DFT results

With DFT-PBEsol, we obtain for α-molybdenum diboride (112̄0) (7.6 Å film) a work function φ of 5.33 eV.

Calculations on the Hf_{Ti} defect (next to 6 Si, 2 Ti and 4 W) in Ti₂WMoSi₄ (Pmm2) (1 in 8) with MACE-MPA-0 (machine-learned potential) yield a substitution energy of 0.13 eV.

With rev-vdW-DF2, we obtain for GeSb₂Se₂Te₂ (R3m) a length of lattice vector a of 4.161 Å, a c lattice constant of 39.90 Å, a volumetric mass density of 6.073 g/cm^3, a mean nearest-neighbour distance of 2.878 Å and an average spacing between adjacent layers of 13.30 Å.

Calculations on the (010) surface of HfZrO4 (P21/m) (7.2 Å film) with DFT-PBE yield a computed band gap Eg of 3.63 eV.

With DFT-PBEsol, we obtain for an ultrathin sheet of Janus PtSSe (P3m1) (1 layer) (remark: doubtful: it includes the strain energy of another functional's geometry) a ΔHf of -0.37 eV atom⁻¹.

With DFT (LDA), we obtain for BaCu₂As₂ (I4/mmm) an electronic density of states near the Fermi level (within about 0.2 eV) of 0.459 states/eV per atom.

With DFT (r2SCAN), we obtain for a neutral Sb-on-In antisite (site 3 of 4) in In4P3Sb (P3m1) (32-atom cell) a computed occupied-unoccupied gap of 0.000 eV.

With DFT-PBEsol, we obtain for RbBa₂PCl₂ (112̄0) (P6̄m2) (6.7 Å film) an EA of 2.04 eV.